Simulation summary

Crystal; Symmetry; System; Theory; Remark; Result; experiment
Ca2Cu3Al; P63/mmc; -; r2SCAN meta-GGA; -; electronic density of states near the Fermi level (within about 0.4 eV) 0.451 states/eV per atom; -
trigonal Pt2AuZn7; P3m1; Al replacing Pt (Al(Pt)) (8-fold site), 1 out of 6; r²SCAN+rVV10; doubtful; electronic density of states near the Fermi level (within about 0.4 eV) 0.273 states/eV per atom; -
Ir4PtCu; Amm2; -; GAM; -; electronic density of states near the Fermi level (within about 0.4 eV) 1.363 states/eV per atom; -
monoclinic Y4NiPd3Si2; Cm; -; DFT (PBEsol); -; "electronic density of states near the Fermi level (within about 0.4 eV) 0.655 states/eV per atom; ΔE_mix vs. Immm Y2Ni2Si and Immm Y2Pd2Si 3.038 meV/atom"; -
rhombohedral Sc2BiSe; R3m; neutral Sc vacancy defect (Vac(Sc)) (site 2 of 2), 28-atom supercell; DFT (PBEsol); -; electronic density of states near the Fermi level (within about 0.4 eV) 0.662 states/eV per atom; -
orthorhombic MnCr2TaO8; Cmmm; -; r2SCAN meta-GGA; not the ground state; "electronic density of states near the Fermi level (within about 0.4 eV) 0.237 states/eV per atom; spin polarisation near the Fermi level 99.98 %; largest atomic spin magnetic moment 2.764 μ_B"; -
W2MoVS8; Imm2; P substituting for S (site 3 of 4), 1 in 16; optB88-vdW; -; electronic density of states near the Fermi level (within about 0.4 eV) 0.438 states/eV per atom; -
rhombohedral WSn3S4Se4; R3m; Cl replacing S (Cl(S)) (next to 3 Sn), 1 out of 8; TM; doubtful: the average over energy may be far from the value at the Fermi level itself, and can even change the other way; electronic density of states near the Fermi level (within about 0.4 eV) 0.362 states/eV per atom; -
rhombohedral Ba2PtCu; R3m; K replacing Ba (K(Ba)) (site 1 of 2), 1 out of 14; r2SCAN meta-GGA; -; electronic density of states near the Fermi level (within about 0.4 eV) 0.664 states/eV per atom; -
hexagonal Ti4AuAsN2; P-6m2; Sn replacing As (Sn(As)), 1 out of 4; rMS-RPBEl; -; electronic density of states near the Fermi level (within about 0.4 eV) 0.552 states/eV per atom; -
D03 Fe3Si; -; -; DFT-LDA; -; "electronic density of states near the Fermi level (within about 0.4 eV) 1.033 states/eV per atom; spin polarisation near the Fermi level 13.61 %; largest atomic spin magnetic moment 2.424 μ_B"; ordered moment 2.2 μB (DO3, for Fe, B site)
Sr2Rh3Sn; R-3m; -; HSE12s; -; electronic density of states near the Fermi level (within about 0.4 eV) 0.393 states/eV per atom; -
orthorhombic Y4As3Sb; Cmmm; Ge replacing Sb (Ge(Sb)), 1 out of 4; DFT (PBEsol); -; electronic density of states near the Fermi level (within about 0.4 eV) 0.222 states/eV per atom; -
tetragonal Sr2Ni4SnAs3; P-4m2; Bi replacing Sn (Bi(Sn)), 1 out of 4; optB88-vdW; -; electronic density of states near the Fermi level (within about 0.4 eV) 0.638 states/eV per atom; -
monoclinic Pd7Cu5; C2/m; -; HSE06 hybrid DFT; -; electronic density of states near the Fermi level (within about 0.4 eV) 0.560 states/eV per atom; -
ScCo4Zn; F-43m; neutral Co-on-Sc antisite, 24-atom cell; r2SCAN meta-GGA; -; "electronic density of states near the Fermi level (within about 0.4 eV) 0.891 states/eV per atom; spin polarisation near the Fermi level -60.14 %; total spin moment ms of the cell 27.32 μ_B; largest atomic spin magnetic moment 2.054 μ_B"; -